First-principles data

At the GGA-PBEsol level, Al replacing B (Al_B) in rhombohedral Ca2IrB in R3m (1 out of 13) (remark: doubtful) shows a substitution energy of -0.45 eV.

According to r2SCAN+D3(BJ), orthorhombic In3GaSe4 in Pmm2 has a lattice parameter a of 3.951 Å, a b of 16.82 Å and a c-axis lattice parameter of 6.866 Å.

At the r²SCAN level, a neutral In-on-Te antisite defect (In_Te) (site 2 of 4) in orthorhombic In4GaTe4Se in Imm2 (30-atom simulation cell, with respect to the elemental phases) shows an E_form of 0.45 eV.

At the GGA-PBEsol level, Sb replacing Sn (Sb_Sn) (12-fold site) in rhombohedral Mn3Sn2Se2 in R-3m (1 out of 8) shows a substitution energy of 0.29 eV.

According to r²SCAN, the (110) surface of Rh2CoSe6 in C2/m (3.6 Å film) has a surface formation energy of 0.79 J m-2.

At the GGA-PBEsol level, tetragonal PrAgSb2 in P4/nmm shows an atomic volume of 24.3 Å³/atom.

According to r²SCAN, Bi replacing S (Bi_S) (site 2 of 3) in hexagonal La3CuGeS7 in P63 (1 out of 14) has a substitution energy of 4.33 eV.

According to HSE, Li replacing Zn (Li_Zn) (site 3 of 3) in monoclinic Mg3Cd2Zn3O8 in Pm (1 out of 6) (remark: doubtful: it includes the strain energy of another functional's geometry) has a substitution energy of 2.16 eV.

According to HSE, a neutral Sn-on-Sb antisite defect (Sn_Sb) in tetragonal Au2Cu2SnSb in I4mm (30-atom simulation cell, with respect to the elemental phases) (remark: doubtful: it includes the strain energy of another functional's geometry) has an E_form of -0.13 eV.

At the r²SCAN level, Zr substituting for Sc (site 3 of 3) in Sc5Pt4Sn in P4/mmm (1 in 20) shows a lattice parameter a of 3.278 Å, a c-axis lattice parameter of 17.52 Å, a ⟨d⟩ from the doped site to its 13 NNs of 3.121 Å and a ΔV/V (per-atom volumes) of 0.042 %.

At the GGA-PBEsol level, the (100) surface plane of orthorhombic HfNiSi3 in Cmmm (d_slab = 7.7 Å) shows a theoretical band-gap energy of 0.00 eV.

According to DFT-LDA, Cu replacing Zn (Cu_Zn) (site 2 of 2) in monoclinic Ba2Zn2PAsO in Cm (1 out of 8) (remark: doubtful: it includes the strain energy of another functional's geometry) has a substitution energy of 0.83 eV.

At the MACE-MPA-0 (machine-learned potential) level, the (001) surface plane of orthorhombic SrNbO3 (d_slab = 8.5 Å) shows a surface formation energy of 1.08 J m-2.

According to r²SCAN, triclinic Ag2AlGaSTe3 in P1 has a polycrystalline transverse sound velocity of 1.836 km s⁻¹ and a Debye temperature (elastic) of 202.0 K.

According to BLYP+U, monoclinic ZrVO4 in C2/m has a max. atomic spin moment ms of 1.011 μ_B.

At the HSE level, orthorhombic FePd6Au5 in Cmmm (remark: doubtful: it includes the strain energy of another functional's geometry) shows a formation enthalpy of -0.20 eV atom⁻¹.

According to r²SCAN, the (10-10) surface plane of delta-Pd2Al3 in P-3m1 (d_slab = 7.3 Å) has an average nearest-neighbor distance of 2.485 Å, a separation of the film's two opposite outermost atomic planes of 5.881 Å and a shortest interatomic distance of 2.438 Å.

According to HISS, the (10-10) surface of hexagonal ZrO in P-62m (12.1 Å film) has a density of states within about 0.2 eV of the Fermi energy of 0.329 states/eV per atom.

At the GAM level, NaAg3ZrS4 in P-43m shows an electron effective mass of 0.38 m₀.

According to r²SCAN, Te replacing Sb (Te_Sb) (site 1 of 2) in orthorhombic B5P2AsSb2 in Imm2 (1 out of 10) has a lattice parameter a of 3.436 Å, a b of 3.437 Å, a c-axis lattice parameter of 24.49 Å, a ⟨d⟩ from the doped site to its 4 NNs of 2.236 Å and a ΔV/V (per-atom volumes) of 0.035 %.

According to HSE, the (11-20) surface plane of rhombohedral Au2InSn in R3m (d_slab = 5.9 Å) (remark: doubtful) has an E_vac − EF of 4.30 eV.

According to r2SCAN+D3(BJ)-ATM, Ga substituting for Zn (next to 4 S) in Zn5S2Te3 in I-4m2 (1 in 15) has a substitution energy of 1.61 eV.

According to DD-PBE0, Mo replacing Sc (Mo_Sc) in 3R-ScCuO2 (1 out of 7) (remark: doubtful) has a total spin moment ms of the cell of 3 μ_B and a max. atomic spin moment ms of 2.456 μ_B.

According to AM05, TeSeO4 in C2221 has an incompressibility of 27 GPa.